When SrCaLi (space group P4/nmm) is calculated with HSEsol (remark: doubtful), the density of states within about 0.2 eV of the Fermi level is 0.852 states/eV per atom. When InGa<sub>4</sub>As<sub>3</sub>NSb (space group Cm, no. 8) is calculated with PET-OMAD-S (machine-learned potential), the formation energy is -0.18 eV/atom.